DFT results

At the r2SCAN+rVV10 level, the reaction OH* + H2S → SH* + H2O (surface group's replacement) on anatase TiO₂(001) surface hydroxylated with 4.7 singly coordinated (terminal) OH per nm² (A = 1.28 nm² per surface cell) shows a d(H–O) at the TS (bond formed) of 1.37 Å, a d(Ti–S) at the TS (bond formed) of 2.57 Å, a R(S-H) in the transition-state geometry, bond broken of 1.52 Å, a R(Ti-O) in the transition-state geometry, bond broken of 2.36 Å and a lower bound on ν_imag at the transition state of 612 1/cm. According to r2SCAN+rVV10, the reaction O-H* + Sn(OMe)4 → O-Sn(OMe)3* + MeOH (first ligand exchange) on hydroxylated rutile SnO2(110), with 4.7 terminal OH and 4.7 bridging OH per nm² (1.29 nm² cell) (remark: other bonds change too; sensitive to the slab's thickness) has a d(H–O) at the TS (bond formed) of 0.99 Å, a d(Sn–O) at the TS (bond formed) of 1.99 Å, a R(O-H) in the transition-state geometry, bond broken of 2.06 Å, a R(Sn-O) in the transition-state geometry, bond broken of 2.21 Å and a lower bound on ν_imag at the transition state of 202 1/cm. According to r2SCAN+rVV10, the reaction N2H4 → NHNH2* + H* (dissociative adsorption) on uncovered monoclinic WO₃(001) (A = 1.08 nm² per surface cell) (remark: charge probably enters the slab's conduction band, so it's sensitive to the k-mesh and method) has a d(H–O) at the TS (bond formed) of 1.13 Å, a d(N–W) at the TS (bond formed) of 2.67 Å, a R(H-N) in the transition-state geometry, bond broken of 1.39 Å and a lower bound on ν_imag at the transition state of 328 1/cm. At the r2SCAN+rVV10 level, the reaction OH* + aniline → NHPh* + H2O (surface group's replacement) on hydroxylated (0001) slab of hexagonal La₂O₃ bearing 10.0 OH per square nanometer of surface (A = 1.20 nm² per surface cell) (remark: the saddle covers only part of the step; the saddle may be that of another motion) shows a d(H–O) at the TS (bond formed) of 0.96 Å, a d(La–N) at the TS (bond formed) of 3.14 Å, a R(N-H) in the transition-state geometry, bond broken of 2.80 Å, a R(La-O) in the transition-state geometry, shorter of the two bonds broken of 2.67 Å, a TS bond length of the longer of the two La–O bonds that are cleaved of 2.77 Å and a lower bound on ν_imag at the transition state of 154 1/cm. At the r2SCAN+rVV10 level, the reaction O-H* + O-Zr(OH)3* → (O)2Zr(OH)2* + H2O (condensation; following O-H* + ZrCl4 → O-ZrCl3* + HCl and then O-ZrCl3* + H2O → O-ZrCl2(OH)* + HCl and then O-ZrCl2(OH)* + H2O → O-ZrCl(OH)2* + HCl and then O-ZrCl(OH)2* + H2O → O-Zr(OH)3* + HCl; the grafted Zr is bonded to one O and two OH of the surface) on hydroxylated α-Al₂O₃(0001) (15.3 bridging OH nm⁻²) (in-plane supercell area of 1.37 nm²) shows a TS bond length of the new H-O bond of 1.21 Å, a saddle-point distance R(O···H) of the bond broken in the reaction of 1.22 Å, a saddle-point distance R(Zr···O) of the bond broken in the reaction of 2.19 Å and a lower bound on the magnitude of the TS imaginary frequency of 723 1/cm.